First-principles data

Formula & Space group & Theory & Remark & Sc4Ni3In–Sc4Ni3Sn mixing energy (R-3m endmembers as reference) [meV per atom] \\
\hline
SnInNi6Sc8 & P2/m, no. 10 & DFT (LDA) & doubtful: it includes the strain energy of another functional's geometry & -1.231 \\